{"compound": "N dopant in an asymmetrical Σ9 [11̄0] (111)/(1̄1̄5) tilt grain boundary of FCC Cu", "system": "energetically preferred site, 1.00 nm² of boundary area per solute atom", "method": "r²SCAN", "d_min(N-Cu) at the N solute [Å]": 1.90, "Bader charge of solute N [e]": -1.22, "site volume of the N solute from Voronoi tessellation [Å³]": 7.9}